DFT results

crystal; case; theory; remark; Al 2p3/2 core-electron binding energy (CEBE) from the adsorbate-free substrate's vacuum level on a scale anchored to one measured line [eV]
amorphous Al2O3 with 7.2 F per nm²; "surface Al atom (bonded to 2 F and O, and to F of the adsorbate; 0.1 Å above the adsorbate-free surface's top heavy atom) beside reacted SiF4 (split into F3Si (on Al, F and O) and F (on Al)), coverage 0.90 per nm²"; r2SCAN ΔSCF on r2SCAN+rVV10 geometries; "its lab check passed, but had no case like this; one small patch, and a learned potential made the glass; the surface is metastable, as it has a lower form; its calibration, in a metal, may not carry over; other products may be lower"; 81.07